First-principles data

crystal & symmetry & case & theory & remark & energy of substitution [eV] \\
\hline
Li6CdTl5 & P3m1 & Zn substituting for Tl (site 5 of 5), 1 in 15 & PET-OMAD-S (machine-learned potential) & - & 0.30 \\
ZrSiC2 & R3m & In substituting for Si, 1 in 7 & DFT-LDA & doubtful: it includes the strain energy of another functional's geometry & 1.91 \\
Ge$_{11}$Si & P3m1 & In$_\text{Si}$ center, substitution level 1/4 & r2SCAN+rVV10 & doubtful: it includes the strain energy of another functional's geometry & 0.57 \\
C$_3$N$_6$Na$_5$ & Im$\bar{3}$m & O$_\text{C}$ center, substitution level 1/6 & WC & - & 2.57 \\
AsGa$_3$PSb & P3m1 & Te$_\text{Sb}$ center, substitution level 1/4 & DFT (PBE) & doubtful & -0.03 \\
cesium aluminate & Fd$\bar{3}$m & Ge$_\text{Al}$ center, substitution level 1/8 & BLYP & doubtful: it includes the strain energy of another functional's geometry & 6.86 \\
gold & I4/mmm & Mn$_\text{Au}$ center, doped at 1 in 27, biaxially strained by +1.6% in the (001) plane & PET-OMat-S (machine-learned potential) & - & -0.45 \\
AsGa$_4$P$_3$ & P$\bar{4}$3m & Sb$_\text{As}$ center, substitution level 1/4 & PET-OMAD-S (machine-learned potential) & - & 0.72 \\
C$_4$TaTi$_6$V & Cm & Hf$_\text{Ti}$ center (site 4 of 4), substitution level 1/12 & DFT (PBE) & - & 0.22 \\
Cd$_3$S$_2$Se$_2$Zn & P3m1 & Mg$_\text{Zn}$ center, substitution level 1/4 & PET-OMat-S (machine-learned potential) & - & -1.43 \\
Al$_5$GaSb$_6$ & P3m1 & Zn$_\text{Al}$ center (site 1 of 5), substitution level 1/15 & PBEsol+D3 & doubtful: it includes the strain energy of another functional's geometry & 0.90 \\
tin nitride & P31c & O$_\text{N}$ center (site 4 of 4), substitution level 1/16 & DFT (PBE) & doubtful: it includes the strain energy of another functional's geometry & -2.54 \\
Al$_3$Ga$_5$Se$_8$ & P3m1 & Ge$_\text{Al}$ center (site 3 of 3), substitution level 1/9 & PET-OMat-S (machine-learned potential) & doubtful: it includes the strain energy of another functional's geometry & 1.72 \\
CuAu-ordered AsGa$_2$P & P$\bar{4}$m2 & Si$_\text{P}$ center, substitution level 1/8 & MACE-MPA-0 (machine-learned potential) & - & 1.17 \\
AlCZr$_2$ MAX phase & - & N$_\text{C}$ center, substitution level 1/8 & DFT (PBE) & doubtful: it includes the strain energy of another functional's geometry & -2.26 \\
GeSb2Te4 & R-3m & Sn substituting for Sb, 1 in 8 & DFT (PBEsol) & - & -0.37 \\
Ga2AlSb3 & I-4m2 & Zn substituting for Ga, under -1% of biaxial strain in the (001) plane, 1 in 10 & SevenNet-0 (machine-learned potential) & - & 0.00 \\
Mo3GeSi5 & Fmm2 & Al substituting for Si (next to 3 Ge, 5 Mo and 2 Si), 1 in 15 & PET-OMAD-S (machine-learned potential) & - & 0.17 \\
Ge$_3$N$_8$Si$_3$ & Imm2 & Al$_\text{Ge}$ center (4-fold site), substitution level 1/6 & DFT-LDA & - & -0.74 \\
Ge$_3$O$_8$Si & R$\bar{3}$ & Al$_\text{Ge}$ center, substitution level 1/6 & SevenNet-l3i5 (machine-learned potential) & - & -2.44 \\
Ba$_2$O$_6$SnTi & Pmm2 & F$_\text{O}$ center (site 5 of 5), substitution level 1/24 & DFT (PBE) & - & -0.46 \\
AsIn$_2$P & P$\bar{4}$m2 & Si$_\text{As}$ center, substitution level 1/8 & r2SCAN meta-GGA & doubtful & 1.84 \\
TiMoSe2Te2 & P-6m2 & As substituting for Se, under -0.8% of biaxial strain in the (0001) plane (on the ordered crystal's own axes), 1 in 8 & PBE+D3(BJ) & - & 1.07 \\
Ba$_2$NbO$_6$Zr & P4/mmm & In$_\text{Ba}$ center, substitution level 1/8 & MACE-MPA-0 (machine-learned potential) & - & 3.38 \\
CoNiSi$_4$ & P4/mmm & Cu$_\text{Ni}$ center, substitution level 1/4 & r2SCAN meta-GGA & - & 1.72 \\
HfZrC & Pmn21 & Ta substituting for Hf, 1 in 8 & DFT-LDA & - & 0.13 \\
CaSe$_2$Te$_2$Y$_2$ & P2/m & Bi$_\text{Se}$ center, substitution level 1/8 & DFT (PBE) & doubtful: it includes the strain energy of another functional's geometry & 3.36 \\
As$_2$In$_3$Sb & P3m1 & Ge$_\text{Sb}$ center, substitution level 1/4 & r2SCAN meta-GGA & - & 0.76 \\
Ca2Be4As3P & P1 & Te substituting for As (site 2 of 3), 1 in 15 & MS2 & doubtful: it includes the strain energy of another functional's geometry & 1.10 \\
SnSi3O8 & Pmmm & Sb substituting for Si (site 1 of 3), 1 in 9 & MACE-MPA-0 (machine-learned potential) & - & 4.98 \\
InAlAsSb & R3m & Ga substituting for Al, 1 in 7 & DFT (PBEsol) & - & 0.21 \\
SnGeS4 & P3m1 & Sb substituting for Sn, 1 in 4 & PBE+D3(BJ) & - & 0.93 \\